Calculated properties

[LAK on r²SCAN geometries] amorphous oxide of In and Zn in the atomic ratio 2:1, In atom (neighbours O at 2.08, 2.10, 2.13, 2.18 and 2.23 Å; nearest metal In at 3.12 Å; 4.67 Å from the defect) at an O vacancy (charge +1; the missing O was bonded to 3 In; nearest metals In at 1.5 Å, In at 1.9 Å, In at 3.4 Å, Zn at 3.5 Å and In at 3.5 Å) (remark: not checked against measurements; a learned potential made the glass; it may ionize in a larger cell; the isotropic part lacks core polarization; this form is never the stable one in HSE06): isotropic ¹¹⁵In hyperfine coupling = 99.0 MHz, principal ¹¹⁵In hyperfine value (smallest in size) = 96.0 MHz, principal ¹¹⁵In hyperfine value (middle in size) = 97.0 MHz, principal ¹¹⁵In hyperfine value (largest in size) = 104 MHz
[r²SCAN on HSE06 geometries] 4H-SiC, Zn-for-Si substitution (Zn_Si), 4H polytype, charge -1, spin 1/2, on the hexagonal site of Si, about Cs symmetry, nucleus: Si with 4 C at 1.85 to 1.89 Å, 1.85 Å from the atom with the most spin (remark: the isotropic part lacks core polarization): isotropic ²⁹Si hyperfine coupling a = 21.5 MHz, axial ²⁹Si hyperfine coupling b (A∥ = a + 2b) = 0.30 MHz